Calculated properties

non-crystalline InGaZnO₄, reaction Zn-O + H2S → Zn-SH + H-O of one molecule with one Zn-O bond, at one 1.92 Å bond picked as typical, with the attacked Zn bonded to 4 O, and the leaving O to 1 Ga, 1 Zn and 1 In at angles of 110° and 113° to the bond, at the transition state; r²SCAN+rVV10 (remark: a learned potential made the glass; other bonds change too); q_Bader(attacked Zn) 1.19 e; atoms-in-molecules (AIM) net charge of the leaving oxygen -1.26 e; QTAIM charge of the molecule's S atom -0.10 e; Bader charge on the transferred H atom 0.30 e
Pd-substituted IrSi(011) (Si-terminated, one Si → Pd, site depth 1.5 Å), lattice constants ordered b < a < c; r²SCAN+rVV10 on rescaled rev-vdW-DF2 geometries (remark: the same calculation in rev-vdW-DF2 missed its lab check on pure metals; a whole plane shifted sideways, so it may depend on the slab's size; reference state: a whole plane shifted sideways, so it may depend on the slab's size); energy of segregation from the corresponding site 4.5 Å deep to this site (negative if favorable) -0.43 eV
an extra Co atom in amorphous Sc2O3, charge +3, Fermi level at mid-gap, mean over cells' lowest sites; r²SCAN+rVV10 on r²SCAN geometries (remark: not checked against measurements; a learned potential made the glass); solution energy referenced to bulk Co 1.56 eV; solution energy relative to a free Co atom -3.33 eV
gaseous PtCl2(tmeda)⁻, doublet, in loosely held pieces, anion of: dichloro(tetramethylethylenediamine)platinum; ωB97X-D3(BJ); minimum Pt-Cl distance 2.255 angstrom; minimum Pt-N distance 4.538 angstrom
gallium monoarsenide, Si_As–V_As, charge +2, Cs symmetry, local vibrational mode: the 3rd highest of 3, mainly a stretch of Ga-Si; r²SCAN; Δω_harm (²⁸Si→³⁰Si at defect Si) -8.1 cm⁻¹
GaN (11-20) surface, otherwise clean, reaction H2O(g) + C2H5* → OH* + C2H6(g) (exchange with a surface group; the molecule's H atom bonds to the surface group's C atom, and the rest of the molecule stays on the surface) at a surface Ga atom, H* on an N next to the site, 1.14 nm² cell; RPBE//r²SCAN+rVV10 (remark: not checked against measurements); activation barrier from the adsorbed state 1.40 eV; ΔE‡ measured from the infinitely separated reactants 0.45 eV; reverse barrier height with respect to the products in their adsorbed state 0.65 eV
α-aluminum(III) oxide, C_Al–Ge_Al, q = -1, S = 1/2, approximately C3 symmetry; r²SCAN on HSE06 geometries (remark: this charge is never the stable one); combined contribution of all aluminum atoms to the net spin magnetisation 0.02 electrons; combined contribution of all carbon atoms to the net spin magnetisation 0.03 electrons; combined contribution of all germanium atoms to the net spin magnetisation 0.46 electrons; combined contribution of all oxygen atoms to the net spin magnetisation 0.49 electrons
In on P's site near the interface of Al2O3 on In-terminated InP(001), 4.7 Å into the InP from interface 2, the lower cation-terminated (001) face of InP against Al2O3, at a site bonded to 4 In; HSE06 (remark: one site in one model); total spin magnetic moment (q = +4) 0.00 μ_B; closest-neighbor bond length of the In atom, to P, charge state +4 2.623 angstrom; Q(In) from IAO analysis, charge state +4 0.21 e
SiO₂ on 4H-SiC(0001) and (000-1) (model 4), C atom (bonded to 1 C at 1.65 Å and 3 Si at 1.89 to 2.00 Å; 2.1 Å from the defect's centre; 1.3 Å into the 4H-SiC from the interface at the Si face (0001) of 4H-SiC) at a regular C-C bond with added 2 F (charge -2; 0.2 Å into the amorphous SiO2 from the interface at the Si face (0001) of 4H-SiC) in a stack; r²SCAN ΔSCF on HSE06 geometries (remark: atoms' shifts narrowly missed their lab check; one small model of the interface; the passivant doesn't stay bonded at the defect); C 1s binding energy shift with respect to the same atom without the defect -1.16 eV
4H-carborundum, Ru_Si defect, 4H polytype, charge -1, spin 1/2, on the hexagonal site of Si, about Cs symmetry, nucleus: C with 4 Si at 1.88 to 1.90 Å, 4.77 Å from the atom with the most spin, mean of 2 alike; HSE06; ¹³C Fermi contact term a 19.9 MHz; anisotropic ¹³C HFC A_aniso (A∥ = A_iso + 2A_aniso) 1.71 MHz; net spin within the atom's Voronoi cell 0.018 electrons; PAW-sphere s spin population of the atom 0.003 electrons; spin-up minus spin-down p occupation in the atom's PAW sphere 0.009 electrons
AbbA-BccB-CaaC-BccB-stacked 4-layer GaSe, stacking notation starts at the bottom, capitals mark anions; rev-vdW-DF2 (remark: not checked against measurements); lattice constant (fixed at the monolayer value) 3.783 angstrom; potential step (top vacuum minus bottom vacuum) -23.7 mV; out-of-plane dipole moment per unit area P_2D (positive upward) -0.210 pC/m
interfacial Au in the Cu(111)/Ta-TaN(0001) coincidence interface (Ta-terminated TaN, WC structure type), 0.66 nm² of interface per solute atom, surface cell ratio 4:3, relative rotation 30°, residual TaN strain -0.6% / -0.6%; r²SCAN (remark: not checked against measurements; an idealized interface, with no sites tried inside the TaN; the host has moments that may be an artifact; the conductor would break within itself first); ΔE_seg^s, bulk Cu substitutional site → TaN fracture surface (negative if segregation is favored) -1.04 eV
Cl-covered Ge(001)-2×1, neutral N atom on Ge's site, 1.28 nm² cell; rev-vdW-DF2//r²SCAN+rVV10 (remark: r2SCAN+rVV10 missed its lab check; includes a rearrangement of the surface); segregation energy from layer 9 to layer 2, negative if favorable -0.52 eV; layer-9-to-layer-3 segregation energy, inter-row position, negative values favour segregation 0.29 eV; segregation energy from the ninth to the fourth atomic layer (between the dimer rows), negative if favourable 0.25 eV
water-induced Si–N bond scission in aqueous Si(CH₃)₂(NH₂)-NHSiH₃ (a molecular model of SiCN), +3 explicit H2O, pure H2O, associative; PBE0-D3(BJ)/SMD//B3LYP-D4 (remark: this method missed its lab check); Gibbs free energy of the reactant complex relative to the separated reactants at 25 °C 11.0 kJ mol⁻¹; relative Gibbs energy of the intermediate adduct (25 °C, separated reactants taken as zero) 8.8 kJ mol⁻¹; Gibbs free energy of TS2 (Si–N bond cleavage with 2 H transfers) relative to the separated reactants at 25 °C 44.1 kJ mol⁻¹; ΔG of the product complex vs. separated reactants (25 °C) -21.2 kJ mol⁻¹
Al(N(CH₃)₂)Cl* → Al(N(CH₃)₂)* + Cl* on the Al/Ru-terminated RuAl(110) surface; harmonic transition-state theory on r²SCAN+rVV10//rev-vdW-DF2 (remark: the same calculation in rev-vdW-DF2 missed its lab check on barriers; the slab's lower magnetic state isn't used); log10 of the forward rate coefficient in s⁻¹ at 200 °C 8.8; log10 of the forward rate coefficient in s⁻¹ at 300 °C 9.3; log10 of the forward rate coefficient in s⁻¹ at 400 °C 9.8; lg(k_rev/s⁻¹) at 300 °C, site-normalised, unit coverages 10.6
first transition state in the aqueous oxidation of the Si-Si bond of SiH(OH)-SiH2 in the ring SiH(OH)(SiH2)5 (a cluster model of amorphous silicon) by peracetic acid, 3 further explicit waters, etchant at 1 mol/L, multistep oxidation; at this point: Si-O forms and 2 H transfers; ωB97M-V/SMD//B3LYP-D4; Wiberg bond index of the Si–Si bond to the leaving group 0.91; IAO charge on the central Si atom 0.72 e; intrinsic atomic orbital (IAO) charge of the departing silicon 0.14 e; Wiberg bond index of the forming Si–O bond 0.34
Os₂Al₃ in I4/mmm, No. 139, Oᵢ–V_Al, Al(2a) vacancy; r²SCAN (remark: not checked against measurements; a lower pair with a displaced host atom isn't counted; only metastable, as the same atoms are lower as a pair); formation energy above that of the most favorable O site, at the Os-rich extreme where the formation energy of a native defect falls to zero 2.71 eV; formation energy above that of the most favorable O site, at the Al-rich extreme where the formation energy of a native defect falls to zero 5.34 eV; defect formation energy relative to the lowest-energy O site, with chemical potentials halfway between their extremes 4.03 eV
β-Si₃N₄(0001) (NH₂: 6.0 nm⁻², NH: 6.0 nm⁻²), band of the Si-N stretch of NH2 bonded to Hf and Si (the lower in wavenumber of 2 such; one mode per cell) at the reacting site after the step N-H* + N-HfCl3* → (N)2HfCl2* + HCl (earlier: HfCl4 binds at N-H and loses Cl as HCl), in-plane cell area of 1.5 nm²; rev-vdW-DF2 (remark: the product may have lower forms); average bond length for the stretching mode 1.794 angstrom
a bilayer of WSSe (Se-W-S from the bottom) on WSSe (S-W-Se from the bottom) with its upper layer shifted 1/6 of the cell's long diagonal from AbA AbA stacking, under a vertical pressure of 2 GPa, sites lettered from the bottom, anions in capitals, AbA BcB is at 1/3; r²SCAN+rVV10 (remark: not checked against measurements); energy (enthalpy) difference with respect to the AbA BcB configuration 72.88 meV per unit cell; interlayer separation measured between the facing planes of atoms 3.406 angstrom; potential step (top vacuum minus bottom vacuum) -10.9 mV
reaction (CH3)2NNH2* → N(CH3)2* + NH2* on Ru(0001) precovered with 1.3 hfac per nm², 1.59 nm² cell, hfac: hexafluoroacetylacetonate; rev-vdW-DF2 (remark: this method missed its lab check on clean surfaces' barriers; the clean surface's cell may differ in width); change in transition-state energy from the clean surface, with both energies relative to the gas -0.44 eV
Mn diffusion along the coincidence interface of Cu(001) with TiN(001), near-coincidence 13:9 cell, rotated through 33.7°, TiN layer under 1.5% and 1.5% in-plane strain; PBEsol (remark: the same calculation in r2SCAN missed its lab check; an idealized interface); ΔE_seg (reference: most stable solute site in bulk Cu, negative = segregation favored) -0.53 eV
gallium monophosphide, Si_Ga–Si_Ga, most stable configuration of each charge state; r²SCAN (remark: not checked against measurements); minimum principal component of the elastic dipole tensor, charge state +1, Fermi level at the valence band maximum (positive for expansion) -7.7 eV; intermediate principal value of the elastic dipole tensor (positive = expansive) for charge state +1, Fermi level at the VBM -7.0 eV; highest elastic dipole principal value for the defect with charge +1, Fermi level at the top of the valence band (expansion positive) 5.8 eV
thermal ALD of Rh on Rh(100) using Rh(hfac)(CO)₂ followed by O₃, doses: 10 Pa for 2 s then 100 Pa for 10 s, with 5 s purges, hfac: hexafluoroacetylacetonate; a mean-field microkinetic model on rev-vdW-DF2 (worse than guessing on published processes) (remark: this model missed its lab check; depends on steps whose barriers are unknown; the model has no sink for the precursor's carbon, so any that stays limits growth; saturation is unsure, as dense layers rebuild the surface; no growth of Rh, with solid RhO2 favoured; that may be false, as this functional puts deposition too far uphill); net Rh growth per cycle at 100 °C 0.00 atoms/nm²; net Rh growth per cycle at 200 °C 0.00 atoms/nm²
amorphous In-Ga-Zn oxide (In:Ga:Zn = 2:1:3), In atom (neighbours O at 2.20, 2.20, 2.24, 2.28 and 2.37 Å; nearest metal Zn at 2.99 Å; 2.13 Å from the defect) with the most spin in its sphere at an O vacancy with one H 2.9 Å away (charge 0; as H on metal; the missing O was bonded to 3 In; the metals nearest to the vacant site are In at 2.1 Å, In at 2.5 Å, In at 2.6 Å, Ga at 2.7 Å and Ga at 3.1 Å); r²SCAN (remark: not checked against measurements; a learned potential made the glass; the structure isn't a minimum in HSE06; it may ionize in a larger cell; this method's Ga and In couplings were 30 to 70% too small in two measured radicals; the isotropic part lacks core polarization; this form is never the stable one in HSE06); a_iso(¹¹⁵In) 4591 MHz; smallest-magnitude principal value of the ¹¹⁵In hyperfine tensor 4522 MHz; principal ¹¹⁵In hyperfine coupling constant of intermediate magnitude 4525 MHz; principal ¹¹⁵In hyperfine coupling constant of greatest magnitude 4725 MHz
otherwise H-covered Si(110), band of the symmetric C-H stretch of CH3 bonded to Si (mixed with the symmetric C-H stretch of CH3 bonded to Ga; one mode per cell) at the reacting site after the step Ga(CH3)3(g) → Ga(CH3)2* + CH3* (at two bonded surface atoms (bare Si and bare Si)), 1.3 nm² cell; r²SCAN+rVV10 (remark: the product may have lower forms); harmonic vibrational frequency 3002 cm⁻¹; ν_anh (Morse estimate) 2873 cm⁻¹; harmonic frequency of the deuterated isotopologue (D replacing H) 2154 cm⁻¹
monoclinic HfO2 in P21/c, Nb on Hf's site next to Sr on Hf's site, charge 0, spin 1/2, about C1 symmetry, nucleus: Hf with 7 O at 2.03 to 2.28 Å, 3.89 Å from the atom with the most spin; r²SCAN on HSE06 geometries (remark: this charge is never the stable one; the isotropic part lacks core polarization); Hf-177 isotropic HFCC 3.86 MHz; ¹⁷⁷Hf anisotropic hyperfine parameter b (A∥ = a + 2b) 3.15 MHz
hydroxylated α-cristobalite SiO₂(101) (single silanols, 4.9 OH/nm²), band of the Si-O stretch of OH bonded to Hf and Si (one mode per cell) at the reacting site after the step O-Hf(NEtMe)(OH)2* + H2O → O-Hf(OH)3* + HNEtMe (earlier: Hf(NEtMe)4 binds at O-H and loses NEtMe as HNEtMe, then H2O replaces the grafted group's NEtMe with OH, releasing HNEtMe (twice)), in-plane cell area of 1.6 nm²; PBEsol (remark: not checked against measurements; the product may have lower forms; rough, from few k-points); per-cell infrared absorption intensity summed over x and y in the surface plane 160 km/mol
bond scission in CH₃CH₂C* yielding CH₃CHC* + H* on Si-terminated HfSi(210) (axes chosen so that b < c < a); harmonic transition-state theory on optB88-vdW//rev-vdW-DF2 (remark: the same calculation in rev-vdW-DF2 missed its lab check on barriers); log10 of the forward rate coefficient in s⁻¹ at 200 °C 7.9; log10 of the forward rate coefficient in s⁻¹ at 300 °C 8.8; log10 of the forward rate coefficient in s⁻¹ at 400 °C 9.4; lg(k_rev/s⁻¹) at 300 °C, site-normalised, unit coverages 8.9
polar orthorhombic (Pca21) ZrO2 with Ge on 3.12% of the cation sites and Ce on 3.12% of the cation sites, stress-free, one quasi-random Zr30GeCeO64 cell; r²SCAN+rVV10 (remark: not checked against measurements); Hill-averaged bulk modulus 203 GPa; G_VRH 101 GPa
Ta₂O₅ (amorphous, 4.7 surface OH per nm²), Cl atom (in AlCl2; bonded to Al) of the adsorbed product of the step O-H* + AlCl3 → O-AlCl2* + HCl, adsorbate coverage of 0.79 per nm²; HSE06 ΔSCF on r²SCAN+rVV10 geometries (remark: not checked against measurements; one small patch, and a learned potential made the glass; the surface is metastable, as it has a lower form; the product may have lower forms); Cl 2p3/2 core-electron binding energy shift (ΔCEBE) relative to Cl bound to Al in an isolated AlCl₃ molecule -3.50 eV
one adsorbed Cr atom on an Fe(100) substrate; r²SCAN+rVV10 (remark: this method missed its lab check on barriers; functionals disagree on its spin); adatom migration barrier for hopping in the most favorable direction 0.508 eV; activation barrier for atomic exchange between the adatom and the surface layer 0.884 eV
gaseous Ni(SiCl3)Cl; ωB97M-V//ωB97X-D3(BJ); 2S+1 (ground state) 1